With LDA, we obtain for the TiNiSi2 (100) surface (Pmn2_1) (9.5 Å thick) an electron work function of 4.54 eV.
Calculations on the ordered W0.5Mo0.5 (010) surface (Cmmm) (9.0 Å thick) with r²SCAN yield an electron work function of 4.81 eV.
With GGA-PBEsol, we obtain for the TiPdSi2 (010) surface (P2_1/m) (7.1 Å thick) an electron work function of 4.59 eV.
With GGA-PBEsol, we obtain for the RuCoSi2 (001) surface (P2_1) (13.7 Å thick) an electron work function of 4.60 eV.
Calculations on the TaVH (010) surface (Cm) (6.4 Å thick) with WC yield an electron work function of 3.27 eV.
With r²SCAN, we obtain for a slab cut parallel to the (110) plane of CoNiAl2 (ca. 10 Å thick, outermost aluminum exchanged for manganese) an electron work function of 4.68 eV.
Calculations on the (10-10) surface of Hf2S (P63/mmc) (5.8 Å film) with GGA-PBE yield an electron work function of 3.48 eV.
With vdW-DF-cx, we obtain for the (11-20) surface of AgIn (P-6m2) (7.9 Å film) an electron work function of 3.95 eV.
With GGA-PBE, we obtain for the InAuCuSb (11-20) surface (P3m1) (8.6 Å thick) an electron work function of 4.47 eV.
Calculations on the ordered W0.5Mo0.5GeSi (010) surface (Cmmm) (12.1 Å thick) with GGA-PBE yield an electron work function of 4.30 eV.
With RPBE, we obtain for the (0001) surface of InAl3 (P63/mmc) (7.7 Å film) an electron work function of 3.62 eV.
With GGA-PBEsol, we obtain for the (100) surface of PtNiGeSi (Pmn21) (7.1 Å film) an electron work function of 4.82 eV.